First-principles data

Formula & System & Theory & Distance between the central Ir atom and a coordinating Cl atom [angstrom] & Ir-Br internuclear distance [angstrom] & ∠Br–Ir–Cl [°] & Cl–Ir–Cl interatomic angle [°] \\
\hline
gaseous IrCl3Br⁺ & singlet, cation of: bromotrichloroiridium & ωB97X-D3(BJ) & 2.143 & 2.286 & 106 & 113 \\